Calculated properties

CsUO3I (space group Cmcm) by r²SCAN => shear modulus G 11 GPa, Young's modulus 28 GPa
monoclinic Co₃NiB₄ (space group Pm) by r²SCAN => shear modulus G 150.3 GPa, Young's modulus 389 GPa